Calculated properties

According to r2SCAN + SOC, MoCoZn (space group I4mm) has a local orbital moment on Co for spin quantisation along the c axis of 0.066 μ_B and an orbital moment μL of Co with magnetisation parallel to [1 −1 0] of 0.064 μ_B.
According to r2SCAN meta-GGA, RbTiVS4 (space group Cm) has an n-type DOS effective mass of 1.6 mₑ, an effective density of states for electrons at T = 300 K of 5.1e+19 per cm³, an E(next same-spin CB) − E(lowest CB) of 0.08 eV, a hole effective mass mp* of 1.6 mₑ, a hole DOS effective mass of 4.9 mₑ and an effective density of states for holes at T = 300 K of 2.7e+20 per cm³.
At the r2SCAN meta-GGA level, Ti2P (space group P-62m) shows a ρλ product along the least favorable axis of 23.3 ×10⁻¹⁶ Ω m².
At the r2SCAN meta-GGA level, Rb2Pd3ZrS6 (space group Fmmm) shows a ΔE(VB1–VB2) of 0.08 eV.
At the r2SCAN+U level, Mn5W(PO4)6 (space group P1) shows an n-type DOS effective mass of 2.9 mₑ, an effective density of states for electrons at T = 300 K of 1.3e+20 per cm³, an E(next same-spin CB) − E(lowest CB) of 0.37 eV, a separation between the spin-up and spin-down conduction band minima of 0.82 eV, a hole effective mass mp* of 21 mₑ and a hole DOS effective mass of 10 mₑ.
At the r2SCAN+rVV10 level, W3MoTe2Se2S4 (space group P3m1) shows an optical absorption per unit volume of a small spherical particle in water between 400 and 700 nm of 5.5 μm²/μm³ and an optical absorption per unit volume of a small spherical particle in water between 700 and 1350 nm of 0.82 μm²/μm³.
At the r2SCAN meta-GGA level, Sc2Cr2C3 (space group C2/m) shows a stiffness matrix element C11 of 297 GPa, a stiffness matrix element C12 of 93.3 GPa, a stiffness matrix element C13 of 109 GPa, a stiffness matrix element C22 of 315 GPa, a stiffness matrix element C23 of 104 GPa and a stiffness matrix element C33 of 322 GPa.
At the r2SCAN shifted to the HSE06 gap level, Ra3P6O6N8 (space group P-3) shows a RI (long-wavelength limit) of 1.87, a high-frequency relative permittivity of 3.51, an optical constant n at 589 nm of 1.90, a Δn (long-wavelength limit) of 0.004, a birefringence at 589 nm of 0.006 and an Abbe coefficient of 55.
At the r2SCAN meta-GGA level, KSc2InS4 (space group P-6m2) shows a heat of formation of -1.77 eV per atom.
At the r2SCAN shifted to the HSE06 gap + SOC level, BeTe (space group R-3m) shows a RI (long-wavelength limit) of 2.47, a high-frequency relative permittivity of 6.12, an optical constant n at 589 nm of 2.61, a Δn (long-wavelength limit) of 0.067, a birefringence at 589 nm of 0.084 and a photon energy at which the direct absorption coefficient reaches 1 μm⁻¹ of 3.71 eV. In the lab, BeTe (F-43m) shows a refractive index of 2.65 (at 589 nm). In the lab, BeTe (zinc blende, F-43m) shows an electronic permittivity of 7 (298 K, infrared reflection).
According to r2SCAN+U+rVV10, K3Fe2Cl8 (space group P-1) has a Vzz at the Fe nucleus of 10.2 ×10²¹ V/m² and a (Vxx − Vyy)/Vzz at the Fe site of 0.11.
According to r2SCAN meta-GGA, CuCdZnF6 (space group P-31c) has a NN Cu–F separation of 2.02 Å, a NN Zn–F separation of 2.03 Å and a NN Cd–F separation of 2.25 Å.
At the r2SCAN meta-GGA level, MgAgP (space group P63/mmc) shows a NN Ag–P separation of 2.45 Å and a NN Mg–Ag separation of 3.00 Å.
At the r2SCAN meta-GGA level, CaPt3In6 (space group P21/m) shows a Fermi-level DOS projected onto Ca 3d orbitals (per eV per Ca atom) of 0.31, a Fermi-level DOS projected onto Pt 5d orbitals (per eV per Pt atom) of 0.20, a Fermi-level DOS projected onto In 5s orbitals (per eV per In atom) of 0.075 and a Fermi-level DOS projected onto In 5p orbitals (per eV per In atom) of 0.34.
At the r2SCAN meta-GGA level, Pd2PtZn (space group P4/mmm) shows a calculated Eg (with SOC) of 0.00 eV.
According to r2SCAN meta-GGA, V2WP3 (space group Pmc21) has a net spin moment of 0.00 Bohr magnetons per atom.